Computed values

Q: What does PW6B95-D3(BJ)//ωB97X-D3(BJ) give for the abstraction Sn(CH₃)₄(g) + OH(g) → Sn(CH₂)(CH₃)₃(g) + H₂O(g) (remark: the same calculation in ωB97M-V missed its lab check on activation energies)?
A: The enthalpy barrier at 298 K with respect to the free reactants on the doublet potential energy surface is -10.9 kJ/mol.

Task: estimate the PW6B95-D3(BJ)//ωB97X-D3(BJ) result for the gas-phase protolysis Pt(acac)2 + HN(CH3)2 → Pt(N(CH3)2)(acac) + Hacac (Hacac: acetylacetone (enol), acac: acetylacetonate) (remark: the same calculation in ωB97M-V missed its lab check on activation energies).
Answer: enthalpy of the singlet transition state relative to the separated reactants at 298 K 94.8 kJ/mol